Crystal, Symmetry, Theory, Result
Sr4OS3, Pmn21, r²SCAN+rVV10, work of adhesion to Ag(111) (r2SCAN+rVV10) 0.81 J/m^2; γ_int with Ag(111) (r²SCAN+rVV10) 0.88 J/m^2; wetting ratio with the silver (111) surface calculated using r2SCAN with the rVV10 van der Waals correction 0.34
calcite-type ZnCO3, -, r²SCAN+rVV10, work of adhesion to Ag(111) (r2SCAN+rVV10) 0.49 J/m^2
BaAu2GeSe4, I222, r²SCAN+rVV10, work of adhesion to Ag(111) (r2SCAN+rVV10) 0.82 J/m^2; γ_int with Ag(111) (r²SCAN+rVV10) 0.66 J/m^2; wetting ratio with the silver (111) surface calculated using r2SCAN with the rVV10 van der Waals correction 0.35
HfSi2O6, C2/c, r²SCAN+rVV10, work of adhesion to Ag(111) (r2SCAN+rVV10) 0.18 J/m^2; γ_int with Ag(111) (r²SCAN+rVV10) 2.30 J/m^2; wetting ratio with the silver (111) surface calculated using r2SCAN with the rVV10 van der Waals correction 0.07
calcite (CaCO3), -, r²SCAN+rVV10, work of adhesion to Ag(111) (r2SCAN+rVV10) 0.52 J/m^2; γ_int with Ag(111) (r²SCAN+rVV10) 1.29 J/m^2; wetting ratio with the silver (111) surface calculated using r2SCAN with the rVV10 van der Waals correction 0.22
Cs3Rb(SeO3)2, P-3m1, r²SCAN+rVV10, work of adhesion to Ag(111) (r2SCAN+rVV10) 0.19 J/m^2; γ_int with Ag(111) (r²SCAN+rVV10) 1.27 J/m^2; wetting ratio with the silver (111) surface calculated using r2SCAN with the rVV10 van der Waals correction 0.08
Cu2BeGeSe4, I-42m, r²SCAN+rVV10, work of adhesion to Ag(111) (r2SCAN+rVV10) 1.29 J/m^2; wetting ratio with the silver (111) surface calculated using r2SCAN with the rVV10 van der Waals correction 0.55
Mg2AsN3, Cmc21, r²SCAN+rVV10, work of adhesion to Ag(111) (r2SCAN+rVV10) 1.03 J/m^2; γ_int with Ag(111) (r²SCAN+rVV10) 1.79 J/m^2; wetting ratio with the silver (111) surface calculated using r2SCAN with the rVV10 van der Waals correction 0.44